Calculated properties

When Cs4Au2PBi in Amm2 is calculated with PBEsol (remark: without LO-TO splitting), the top zone-centre optical mode is 309 cm^-1.
We ran MACE-MPA-0 (machine-learned potential) on Ba2TiNbO6 in P4/mmm (remark: without LO-TO splitting) and found that its top zone-centre optical mode is 463 cm^-1.
We ran HSE06 on H6 In1 La1 in #166 (remark: without LO-TO splitting) and found that its top zone-centre optical mode is 1531 cm^-1.
We ran SevenNet-0 (machine-learned potential) on Cr1 Mo2 N4 Ru1 in #156 (remark: without LO-TO splitting) and found that its top zone-centre optical mode is 679 cm^-1.